First-principles data

1. Ag3Sn in P-6m2, at 7.5 GPa: DFT (PBE) DOS within ~0.2 eV of EF 0.255 states/eV per atom, mean carrier speed at the Fermi energy 12.43 10⁵ m/s
2. EuAu3 in Fm-3m: DFT (PBEsol) (remark: doubtful) DOS within ~0.2 eV of EF 1.201 states/eV per atom, spin polarization near the Fermi level 77.78 %
3. MnP-type FeP in Pnma: r2SCAN meta-GGA (remark: not the ground state) DOS within ~0.2 eV of EF 0.271 states/eV per atom, spin polarization near the Fermi level -31.64 %, largest local spin magnetic moment μ_spin 0.523 μB [experiment: ordered moment 0.41 μB (MnP type, for Fe, double helix)]
4. NaCa in P4/mmm, on the lattice of SrCa: r2SCAN meta-GGA DOS within ~0.2 eV of EF 0.806 states/eV per atom